Calculated properties

Ag5Mn2F12 (space group C2/m) was studied in r2SCAN+U, where its Mn magnetic moment equals 3.28 Bohr magnetons.

Within r2SCAN meta-GGA, Ti2CrRh (space group P4/mmm) is found to have a Ti magnetic moment of -0.35 Bohr magnetons and a Cr magnetic moment of 1.62 Bohr magnetons.

FrAuUSe3 (space group Cmcm) was studied in r2SCAN+rVV10, where its Au magnetic moment equals -0.04 Bohr magnetons and its U magnetic moment equals 2.03 Bohr magnetons.

Within r2SCAN+rVV10, C14H20CoCuN4O12 (space group P-1) is found to have a Cu magnetic moment of -0.64 Bohr magnetons and a Co magnetic moment of 2.58 Bohr magnetons.

Within r2SCAN meta-GGA, Y2Fe14Ga3C2 (space group C2/m) is found to have an Y magnetic moment of -0.11 Bohr magnetons and a C magnetic moment of -0.14 Bohr magnetons.

NaAgInCl6 (space group P312) was studied in r2SCAN+rVV10, where its Ag magnetic moment equals 0.38 Bohr magnetons and its Cl magnetic moment equals 0.09 Bohr magnetons.

Within r2SCAN+rVV10, C24H20CuN14O6 (space group P-1) is found to have a Cu magnetic moment of 0.66 Bohr magnetons.

PbYbF6 (space group C2/m) was studied in r2SCAN meta-GGA, where its Yb magnetic moment equals 0.95 Bohr magnetons.

Within r2SCAN+rVV10, RbPu2S6 (space group Immm) is found to have a Pu magnetic moment of 4.40 Bohr magnetons.

gamma′-Co3Al was studied in r2SCAN meta-GGA, where its Co magnetic moment equals 1.61 Bohr magnetons and its Al magnetic moment equals -0.06 Bohr magnetons.

NiSi(BO3)2 (space group R-3) was studied in r2SCAN+U, where its Ni magnetic moment equals 1.74 Bohr magnetons.

Mg2MnTaN4 (space group P2/m) was studied in r2SCAN meta-GGA, where its Mn magnetic moment equals 3.27 Bohr magnetons and its Ta magnetic moment equals 0.03 Bohr magnetons.

Within r2SCAN+U, Ce2I3Br2 (space group C2/m) is found to have a Ce magnetic moment of 1.38 Bohr magnetons.

SrEuAuBi (space group F-43m) was studied in r2SCAN+rVV10, where its Eu magnetic moment equals 6.92 Bohr magnetons and its Bi magnetic moment equals -0.06 Bohr magnetons.

Cs2TlNpBr6 (space group Pmmn) was studied in r2SCAN+U, where its Np magnetic moment equals 3.76 Bohr magnetons.

Within r2SCAN meta-GGA, MnRh4Ir (space group Cmmm) is found to have a Mn magnetic moment of 3.54 Bohr magnetons and an Ir magnetic moment of -0.19 Bohr magnetons.

Within r2SCAN+rVV10, C13H9CuN3O3S2 (space group P-1) is found to have a Cu magnetic moment of 0.65 Bohr magnetons.

Ba2MnInSe5 (space group Cmc21) was studied in r2SCAN+rVV10, where its Mn magnetic moment equals 3.84 Bohr magnetons.

Ba8Au3Zn (space group R-3m) was studied in r2SCAN+rVV10, where its Zn magnetic moment equals -0.12 Bohr magnetons.

Within r2SCAN meta-GGA, Sr3CaCu (space group P21/m) is found to have a Ca magnetic moment of 0.10 Bohr magnetons.

CoNi12Sb3 (space group P4/mmm) was studied in r2SCAN meta-GGA, where its Co magnetic moment equals 2.11 Bohr magnetons.

Within r2SCAN meta-GGA, Ag3F4 (space group P63/m) is found to have an Ag magnetic moment of 0.22 Bohr magnetons.

Rb3Sc2TiSe6 (space group C2/m) was studied in r2SCAN+rVV10, where its Ti magnetic moment equals 0.84 Bohr magnetons.

Within r2SCAN meta-GGA, Sr4In2Ga (space group R-3m) is found to have an In magnetic moment of 0.28 Bohr magnetons and a Ga magnetic moment of -0.21 Bohr magnetons.